## orthorhombic ordered WGe0.5Si1.5 [Amm2], (010) slab, film 4.6 angstroms in thickness
PBE results
work function: 4.6 eV

## trigonal Zr2CN [P-3m1], (10-10) slab, film 8.4 angstroms in thickness
PBE results
work function: 3.1 eV

## rhombohedral CdSnAs2 [R-3m], (11-20) slab, film 6.0 angstroms in thickness
LDA results
work function: 4.6 eV

## W2Mo, (001)-oriented slab, film thickness ~14 Å
PBE results
work function: 4.2 eV